1. a-InGaZnO4 (low density, 5.24 g/cc), O atom (bonded to 2 Ga and 1 Zn; 3.53 Å from the defect) at interstitial H (charge +1; as a hydroxyl; nearest metals Zn at 2.7 Å, Zn at 2.7 Å, Zn at 2.7 Å, Zn at 3.5 Å and In at 3.8 Å): HSE06 on r2SCAN geometries (remark: such values missed their lab check; a learned potential made the glass) ¹⁷O quadrupole coupling constant (C_Q) 6.14 MHz